First-principles data

Cs2SrCdCl6 [Fm-3m], neutral Sr_i, 30-atom supercell, elemental reference states | mBEEF (remark: doubtful: it includes the strain energy of another functional's geometry) | energy of formation: 2.64 eV
Hf2CuAs4 [P-4m2], neutral As-on-Cu antisite, 28-atom cell, from the pure elements | rev-vdW-DF2 (remark: doubtful: it includes the strain energy of another functional's geometry) | energy of formation: 2.42 eV
ordered CdSe0.625Te0.375 [P3m1], neutral V_Cd (site 2 of 8), 48-atom supercell, elemental reference states | BEEF-vdW (remark: doubtful: it includes the strain energy of another functional's geometry) | energy of formation: 1.59 eV
Ta4CN [C2/m], neutral H_i, 36-atom supercell, elemental reference states | r2SCAN+D3(BJ)-ATM (remark: doubtful: it includes the strain energy of another functional's geometry) | energy of formation: 0.08 eV
La2HfO5 [Cmcm], neutral H_i, 48-atom supercell, elemental reference states | SevenNet-l3i5 (machine-learned potential) | energy of formation: 0.22 eV
Sr2AuGe3 [Fmmm], neutral V_Sr (next to 4 Au and 8 Ge), 24-atom supercell, elemental reference states | DFT-r2SCAN | energy of formation: 3.37 eV
Ta4Nb2TiC7 [Cm], neutral V_C (site 7 of 7), 42-atom supercell, elemental reference states | optB88-vdW (remark: doubtful: it includes the strain energy of another functional's geometry) | energy of formation: 0.78 eV
HfZr2VTe8 [P2/m], neutral Vac_Te (site 2 of 4), 24-atom supercell, elemental reference states | PET-OMat-S (machine-learned potential) (remark: doubtful: it includes the strain energy of another functional's geometry) | energy of formation: 2.44 eV
ordered PtSe1.8Te0.2 [P3m1], neutral V_Se (site 3 of 9), 45-atom supercell, elemental reference states | rVV10 | energy of formation: 1.44 eV
Y6In5Ga [C2/m], neutral V_Y (next to 1 Ga, 7 In and 6 Y), 36-atom supercell, elemental reference states | DFT-HSE06 (remark: doubtful: it includes the strain energy of another functional's geometry) | energy of formation: 1.35 eV
Y2HfP3 [I4/mmm], neutral V_Y, 30-atom supercell, elemental reference states | DFT-r2SCAN | energy of formation: 4.94 eV
CaAsP2 [P-1], neutral V_Ca, 32-atom supercell, elemental reference states | r2SCAN-L (remark: doubtful: it includes the strain energy of another functional's geometry) | energy of formation: 3.76 eV
Ga3AlN2Sb2 [P1], neutral Sb vacancy (next to 2 Al, 2 Ga and 4 Sb), 32-atom cell, from the pure elements | SCAN+rVV10 (remark: doubtful: it includes the strain energy of another functional's geometry) | energy of formation: 0.95 eV
V4CP2N [P-3m1], neutral Vac_N, 32-atom supercell, elemental reference states | MACE-MPA-0 (machine-learned potential) | energy of formation: 1.88 eV
BaIr2 [P4_332], neutral O_i, Ir-rich limit, 24-atom supercell | DFT-PBEsol | energy of formation: -1.86 eV
Cs2Cd2SPo2 [C2/m], neutral Cd_Po, 28-atom supercell, elemental reference states | PET-MAD-S 1.6 (machine-learned potential) | energy of formation: 2.49 eV
cubic Laves phase ScCo2, neutral V_Sc, Sc-rich limit, 24-atom supercell | MACE-MPA-0 (machine-learned potential) | energy of formation: 2.52 eV
Nb14WRh [Cmmm], neutral C_i, 32-atom supercell, elemental reference states | DFT (LDA) (remark: doubtful: it includes the strain energy of another functional's geometry) | energy of formation: -0.81 eV
matlockite-type cerium(III) oxychloride, neutral V_O, 24-atom supercell, elemental reference states | SevenNet-0 (machine-learned potential) | energy of formation: 6.72 eV
Fe4CoPd2Ni [P4/mmm], neutral V_Ni, 32-atom supercell, elemental reference states | DFT-PBEsol | energy of formation: 2.04 eV
NbRhCo2 [P4/mmm], neutral Nb_Rh, 32-atom supercell, elemental reference states | r2SCAN+SOC | energy of formation: 1.53 eV
In3N2P [P3m1], neutral P vacancy (site 1 of 2), 36-atom cell, from the pure elements | DFT-HSE06 (remark: doubtful: it includes the strain energy of another functional's geometry) | energy of formation: 0.40 eV
LaZnSi [P6_3/mmc], neutral V_Zn, 24-atom supercell, elemental reference states | DFT (LDA) (remark: doubtful: it includes the strain energy of another functional's geometry) | energy of formation: 1.90 eV
Y4As3Te [P6_3/mmc], neutral V_As (site 2 of 2), 48-atom supercell, elemental reference states | rev-vdW-DF2 (remark: doubtful: it includes the strain energy of another functional's geometry) | energy of formation: 4.11 eV
ordered InSe0.75S0.25 [Imm2], neutral In_Se (site 1 of 3), 32-atom supercell, elemental reference states | optB88-vdW (remark: doubtful: it includes the strain energy of another functional's geometry) | energy of formation: 2.15 eV
HfNbO4 [P-421m], neutral Hf vacancy, 24-atom cell, from the pure elements | DFT-r2SCAN (remark: doubtful) | energy of formation: 3.20 eV
In7AlP7As [Pm], neutral V_P (site 2 of 7), 32-atom supercell, elemental reference states | DFT (LDA) (remark: doubtful: it includes the strain energy of another functional's geometry) | energy of formation: 2.43 eV
Ca2Ni4CuGe3 [P-4m2], neutral Ni-on-Ge antisite (4-fold site), 30-atom cell, from the pure elements | DFT-HSE06 (remark: doubtful: it includes the strain energy of another functional's geometry) | energy of formation: 1.60 eV
VRhSb [F-43m], neutral Vac_Rh, 24-atom supercell, elemental reference states | optPBE-vdW (remark: doubtful: it includes the strain energy of another functional's geometry) | energy of formation: 1.12 eV
Ti4BTe2 [I4/m], neutral B_i, 28-atom supercell, elemental reference states | r2SCAN+SOC (remark: doubtful: it includes the strain energy of another functional's geometry) | energy of formation: 0.05 eV
ZrFe6Ge6 [P6/mmm], neutral Fe-on-Ge antisite (site 2 of 3), 39-atom cell, from the pure elements | optPBE-vdW (remark: not the ground state; doubtful: it includes the strain energy of another functional's geometry) | energy of formation: 0.51 eV
Cu4Ga3AlSe8 [P1], neutral Al_Cu (site 4 of 4), 32-atom supercell, elemental reference states | DFT-r2SCAN (remark: doubtful: it includes the strain energy of another functional's geometry) | energy of formation: 2.01 eV